DFT results

## MgGaAlO4 in Imma, +1% biaxial strain in the (001) plane
PET-OMAD-S (machine-learned potential) results
cell volume per atom: 10.1 Å³ per atom

## MnFe3Ni12 in P4/mmm, +1.6% biaxial strain in the (001) plane
r²SCAN results
DOS near EF (about ±0.4 eV): 0.536 states/eV per atom
spin polarisation near the Fermi level: -45.14 %
maximum local spin moment: 3.552 μ_B